Task: estimate the B3LYP result for sodium bismuth sulfide (NaBiS2) [No. 65] (remark: doubtful: it includes the strain energy of another functional's geometry).
Answer: energy relative to the I41/amd order -24.14 meV/atom

Task: estimate the BLYP result for anti-La2O3-type magnesium nitride (biaxially strained by +3% in the (11-20) plane).
Answer: calculated band gap 1.45 eV
When unstrained Mg3N2 (anti-bixbyite, Ia-3) is measured, the band gap is 2.8 eV.

Task: estimate the r²SCAN result for ordered In0.6Ga0.4N [No. 12].
Answer: mean electron mass 0.11 electron masses

Task: estimate the LDA result for dizirconium silicide (Zr2Si) [No. 140] (-1.2% [110] uniaxial strain).
Answer: density of states within about 0.2 eV of the Fermi level 0.565 states/eV per atom

Task: estimate the rVV10 result for C28H22O2S4 [P21/c] (at 1 GPa).
Answer: calculated band gap 1.01 eV

Q: What does HSE06 give for Mg4La2AuAg [Amm2] (Amm2 order with 44% unlike pairs)?
A: The calculated band gap is 0.00 eV.

Q: What does PET-OMat-S+D3(BJ) (machine-learned potential) give for Sb2SSeTe [No. 12] (biaxially strained by -1% in the (100) plane)?
A: The volume is 27.2 Å³ per atom.

Task: estimate the MEAM (force field) result for CoAl3 [No. 194] (+0.75% [0001] uniaxial strain).
Answer: energy relative to the unstrained cell 0.437 meV/atom and uniaxial stress, positive in tension 1.312 GPa